Task: estimate the r²SCAN+rVV10 result for a surface O atom (bonded to 2 Al, and to Sb of the adsorbate; accepting an H bond from O; level with the adsorbate-free surface's top heavy atom) beside the adsorbed product of the step O-H* + Sb(OEt)3 → O-Sb(OEt)2* + EtOH on (0001)-oriented α-Al2O3 with its surface hydroxylated to 15.3 bridging OH per nm² (coverage = 0.73/nm2) (remark: the product may have lower forms).
Answer: shortest O–Al bond length 1.82 Å, largest bonded O–Al distance 1.93 Å, substrate–adsorbate bond distance d(O–Sb) 1.94 Å and H···A distance as acceptor A in O–H···A 2.15 Å